Simulation summary

formula  symmetry  functional  lattice parameter along the a axis [Å]  unit cell dimension c [Å]  ρ_calc [g/cm^3]  mean nearest-neighbour distance [Å]  minimum interatomic distance [Å]  experimental value
MgSiN2  R3m  GGA-PBEsol  3.074  15.91  3.077  1.784  1.641  MgSiN2 (Pna21): density 3140 kg/m³, or 3.14 g/cm³ (ceramic, 300 K)